Calculated properties

formula, space group, measured, theory, result
potassium thorium chloride (K2ThCl6), No. 87, -, r²SCAN+rVV10, E_f -2.44 eV atom⁻¹
rubidium nickel antimonide (Rb2NiSb2), No. 63, -, r²SCAN, average volume per atom 34.4 Å^3/atom
matlockite (PbClF), No. 129, -, r²SCAN+rVV10, G 23 GPa; Young's modulus E 61 GPa
CsB2F7, Fmm2, -, GGA-PBE, net magnetization 0.00 μB per atom
CuGaP2S6, P-31c, -, r²SCAN+rVV10, calculated min. direct gap 0.95 eV
T-La2CuO4, No. 139, Néel temperature 325 K (K2NiF4 type), "r²SCAN linear response, Monte Carlo", Néel temperature from linear-response theory 259 K
copper cobalt manganese oxide (CuCo2Mn3O8), No. 2, -, r²SCAN, E_f -1.64 eV atom⁻¹
barium vanadium antimonide (BaV3Sb5), No. 65, -, r²SCAN, net magnetization 0.18 μB per atom